{"formula": "O-doped Ge (Fd-3m, 3.4×10²⁰ cm⁻³, 0.781 at.% substitutional O)", "case": "periodic array of neutral dopants, at the undoped r2SCAN lattice, site symmetry mm2, no spin-orbit coupling, conduction band edge taken at L", "xc": "DFT (r2SCAN)", "remark": "not checked against measurements; another form is close in energy, and other methods may prefer it; its carriers are neither clearly free nor bound", "shift on doping of the fourth-lowest level into which the conduction band edge splits [eV]": 0.095, "spectral-weight fraction of the fourth-lowest CBM-derived level [%]": 36}